{"formula": "Li5Nd3C2", "sg": "P4/mmm", "case": "compare: mixture", "xc": "PBEsol against the same mixture", "E(compound) − E(competing-phase mixture) in PBEsol [meV atom⁻¹]": 34}
{"formula": "SrEu₂Ti₂O₇ (strontium europium titanium oxide)", "sg": "I4/mmm", "xc": "PBE", "density [g cm⁻³]": 6.39, "energy relative to competing phases [meV atom⁻¹]": -7, "energy of cohesion [eV per atom]": 6.27, "DOS at EF [per eV per atom]": 0.60}
{"formula": "ThFe₂P₂ (thorium iron phosphide)", "sg": "P4/nmm", "xc": "r2SCAN", "atomic volume [Å³/atom]": 15}
{"formula": "LiOH·2H2O", "sg": "P4mm", "xc": "r²SCAN+D4", "atomic volume [Å³/atom]": 8}
{"formula": "Mn(NH3)Te", "sg": "P21/m", "xc": "r²SCAN+rVV10", "net spin moment [μ_B/atom]": 0.0}
{"formula": "intermetallic MnPd₂", "sg": "Pnma", "xc": "PBE", "E_form [eV per atom]": -0.3}
{"formula": "TiPO₃F₃", "sg": "P2₁/m", "case": "nonmagnetic calculation", "xc": "r²SCAN+rVV10", "density [g cm⁻³]": 2.70, "energy of cohesion [eV per atom]": 5.51}
{"formula": "MgH₂F₄", "sg": "Fdd2", "xc": "r²SCAN+rVV10", "atomic volume [Å³/atom]": 9}